1. Co5 Fe1 [P2/m], (001) facet, 18.1 Å film: PBEsol surface energy 2.5 J/m2
2. Ge2 S3 Sn1 [P3m1], (11-20) facet, 7.7 Å film: PBE (remark: doubtful: it includes the strain energy of another functional's geometry) surface energy 0.1 J/m2